r2SCAN+rVV10 with HSE06 band edges run on I4/mmm Ba2ZrO4(110) on P-3m1 CaCd2Sb2(10-11) finished: valence band offset of the film with respect to the substrate = -3.60 eV, conduction band offset of the film with respect to the substrate = 0.433 eV
r2SCAN+rVV10 with HSE06 band edges run on LaSeF(0001)/AlAs(111)A interface, fit 3 finished: valence band offset of the film with respect to the substrate = -0.659 eV, conduction band offset of the film with respect to the substrate = -0.191 eV
r2SCAN+rVV10 run on NiSi₂(111)/AlF₃(0001) stack, fit 2 finished: shortest interfacial contact distance = 1.77 Å, interfacial dipole = -2.62 eV
r2SCAN+rVV10 run on Pm-3m YMg(100) on I41/amd BaCu2O2(001) (remark: this method failed a lab check: work of separation) finished: work of separation W_sep = 2.96 J m⁻²
HSE06 with spin–orbit coupling run on Hg₀.₅Zn₀.₁₈₇₅Mg₀.₃₁₂₅Se/ZnₓMg₁₋ₓSe (x = 0.1875) interface, strained to InP (001) finished: conduction band offset of the second layer with respect to the first layer = 1.32 eV, valence band offset of the first layer with respect to the second layer = 0.737 eV, calculated energy gap of the first layer = 1.16 eV, calculated energy gap of the second layer = 3.22 eV
r2SCAN+rVV10 run on P4/mbm Mo3B2(201) on Fddd Ag2SeO4(011) finished: shortest interfacial contact distance = 1.97 Å, interfacial dipole = -0.347 eV
r2SCAN+rVV10 run on P63/mmc Ru(10-10) on Fm-3m TaN(100) finished: work of separation W_sep = 4.19 J m⁻², shortest interfacial contact distance = 2.33 Å, contact potential difference (CPD) = 1.69 eV
HSE06 with r2SCAN's spin-orbit shift run on MoSSe on Mo0.25W0.75Se2 finished: calculated energy gap of the bottom layer = 1.74 eV, calculated energy gap of the top layer = 1.94 eV
r2SCAN+rVV10 run on hexagonal MoS₂(0001)/RhF₃(011̄2) stack finished: work of separation W_sep = 0.326 J m⁻², shortest interfacial contact distance = 2.72 Å, interfacial dipole = -1.92 eV
r2SCAN+rVV10 run on TiN(100)/HfH₂(101) stack finished: work of separation W_sep = 2.02 J m⁻², shortest interfacial contact distance = 1.98 Å, contact potential difference (CPD) = -0.994 eV
r2SCAN+rVV10 run on LaSb(100)/TiGa₃(101) stack finished: work of separation W_sep = 1.53 J m⁻², shortest interfacial contact distance = 2.59 Å, contact potential difference (CPD) = -0.523 eV
r2SCAN+rVV10 with HSE06 band edges run on Pm-3m LaB6(111) on F-43m AlAs(110) (remark: this method failed a lab check: a barrier's change between two metals on one substrate) finished: n-type barrier height = 0.929 eV, p-type barrier height = 1.05 eV
r2SCAN+rVV10 run on orthorhombic BaGe₂ finished: shear modulus of elasticity = 21 GPa, modulus of elasticity in tension = 53 GPa
r2SCAN+rVV10 with HSE06 band edges run on Au(100) contact on Bi₂OS₂(001) (remark: this method failed a lab check: a barrier's change between two metals on one substrate) finished: p-type barrier height = 1.29 eV
r2SCAN+rVV10 run on monolayer WS₂ stacked on monolayer SnSe₂ finished: binding energy per unit area = 15.1 meV Å⁻², interlayer distance d = 3.46 Å, interfacial dipole = -0.00164 eV
r2SCAN+rVV10 run on Fm-3m Cu(111) on Imma Ca3GeO(121) (remark: this method failed a lab check: work of separation) finished: work of separation W_sep = 1.30 J m⁻²